Task: estimate the MS2 result for BSiSbN4 (R3).
Answer: theoretical lowest direct bandgap 3.127 eV

Q: What does PBEsol+DMFT give for MoMgN2 (#186)?
A: The highest long-lived on-site d-electron moment in the paramagnetic (PM) phase is 0.000 μB and the largest equal-time local magnetic moment of any d shell is 1.651 μB.

Task: estimate the DFT (r2SCAN) result for GaN (R3m) (-1.6% biaxial strain in the (0001) plane).
Answer: theoretical lowest direct bandgap 2.322 eV
In experiments on unstrained GaN (wurtzite, P63mc), the band gap is 3.45 eV (298 K).

Task: estimate the DFT (PBEsol) result for Hg2Pb4Se4TeS (#8) (at the lattice parameters of Cd4Hg2Se4TeS) (remark: without LO-TO splitting).
Answer: highest optical phonon frequency at Γ 188 cm⁻¹

Q: What does rev-vdW-DF2 give for RhKSe2 (#160)?
A: The theoretical lowest direct bandgap is 0.801 eV.

Task: estimate the WC result for SnZnAu2S3Te (#8).
Answer: mean atomic volume 24 Å3/atom

Task: estimate the DFT (PBEsol) result for LaSr2NaTe4 (#10).
Answer: theoretical E_gap 1.0 eV

Task: estimate the hybrid DFT (HSE06) result for VMgO3 (#63) (+0.8% biaxial strain parallel to (100)).
Answer: largest atomic spin magnetic moment 0.787 μB, E_strain 1.544 meV/atom and mean in-plane stress σ∥ (positive = tensile) 2.220 GPa

Task: estimate the DFT (PBEsol) result for Rh3Ca2 (#71).
Answer: mean atomic volume 20 Å3/atom

Q: What does HSE12s give for Th2NiMgN4 (#25) (+3% [001]/[100] shear strain)?
A: The E_strain is 0.716 meV/atom and the shear component of the stress tensor is 0.512 GPa.

Q: What does EAM (force field) give for PdTa (#129) ([100] axis strained by +1.6%, remaining dimensions unchanged) (remark: without LO-TO splitting)?
A: The highest optical phonon frequency at Γ is 156 cm⁻¹.

Task: estimate the PET-MAD-S 1.6 (machine-learned potential) result for Nb3Ta3As3Sb2P (#5) (at a pressure of 2 GPa).
Answer: mean atomic volume 18 Å3/atom

Q: What does DFT (r2SCAN) give for CuCdAu2Sc2 (#139)?
A: The mean atomic volume is 18 Å3/atom.

Task: estimate the hybrid DFT (HSE06) result for InPdPtZr (#44).
Answer: theoretical E_gap 0.0 eV

Task: estimate the DFT (r2SCAN) result for Ga3AlSb4 (Pmm2).
Answer: ΔEf -0.2 eV per atom

Task: estimate the hybrid DFT (HSE06) result for Al2Ga2In3Sb7 (#119).
Answer: theoretical E_gap 0.8 eV